Simulation summary

Task: estimate the MVS result for a two-dimensional crystal of Br1 Co1 Te1 in Pmmn, #59 (thickness of 2 layers).
Answer: density of states N(E) averaged over approximately E_F ± 0.2 eV 0.374 states/eV per atom, degree of spin polarisation around E_F -17.56 % and highest spin magnetic moment among all atomic sites 0.374 μB

Task: estimate the DFT (PBEsol) result for Ta3NbP4 in Imm2.
Answer: lowest zone-center optical phonon frequency (negative if imaginary) 141.3 1/cm

Task: estimate the r2SCAN+rVV10 result for Mn_Ru (site 1 of 2) in Ba4 La1 O12 Ru3 in C2/m, #12 (site fraction 1/6) (remark: doubtful: it includes the strain energy of another functional's geometry).
Answer: ΔE_sub -3.02 eV

Task: estimate the vdW-DF-cx result for Au1 Ca1 Ir1 in Imma, #74.
Answer: average volume per atom 19.1 Å³ per atom

Task: estimate the vdW-DF2 result for La2Pd3TiSn4 in C222.
Answer: density of states N(E) averaged over approximately E_F ± 0.4 eV 0.601 states/eV per atom

Q: What does hybrid DFT (HSE06) give for the (001) face of As1 Rh1 Te1 in P2_13, #198 (15.4 Å thick layer)?
A: The calculated VBM–CBM gap is 0.61 eV.

Q: What does DFT (r2SCAN) give for Hf_Zr in Al1 Cu1 Zr1 in Imma, #74 (doped with 8.33% hafnium)?
A: The a-axis lattice constant is 5.108 Å, the lattice constant b is 5.241 Å, the cell length c is 7.233 Å, the mean dopant-site bond length (CN = 16) is 3.048 Å and the relative change in mean atomic volume is -0.227 %.

Task: estimate the DFT (r2SCAN) result for the (100) surface of YCo2Si2 in I4/mmm (3.8 Å film).
Answer: surface energy per unit area 2.28 J/m2

Task: estimate the vdW-DF-cx result for the (11-20) face of Ba1 P2 Zr1 in R-3m, #166 (9.8 Å thick layer).
Answer: workfunction 3.10 eV

Task: estimate the TM result for Ag1 Ba1 Si1 in Immm, #71.
Answer: density of states N(E) averaged over approximately E_F ± 0.4 eV 0.621 states/eV per atom

Task: estimate the DFT (r2SCAN) result for Pb_In (site 1 of 3) in Al2 As7 In5 in I-4m2, #119 (site fraction 1/10) (remark: doubtful).
Answer: ΔE_sub 1.35 eV

Q: What does DFT (PBEsol) give for the (100) face of Pt3 Rh1 in I4/mmm, #139 (5.8 Å thick layer)?
A: The surface energy per unit area is 2.38 J/m2.

Q: What does DFT (PBEsol) give for a (101)-oriented slab of As2 Ba1 Ru2 (thickness ≈ 8 Å, indices referred to the ordered cell, Bi substituted for the outermost As)?
A: The density of states N(E) averaged over approximately E_F ± 0.2 eV is 0.959 states/eV per atom.

Task: estimate the DFT (PBEsol) result for Bi substituting for Hf (site 1 of 3) in Hf3SnO8 in P2 (1 in 6).
Answer: ΔE_sub 8.02 eV

Task: estimate the DFT (PBEsol) result for the (100) face of Ni6 Rh1 W1 in I4/mmm, #139 (7.3 Å thick layer).
Answer: density of states N(E) averaged over approximately E_F ± 0.2 eV 1.221 states/eV per atom, degree of spin polarisation around E_F -6.69 % and highest spin magnetic moment among all atomic sites 0.086 μB

Q: What does hybrid DFT (HSE06) give for Cd_In in In3 Ru2 Sc3 in P-62m, #189 (site fraction 1/9)?
A: The ΔE_sub is 0.37 eV.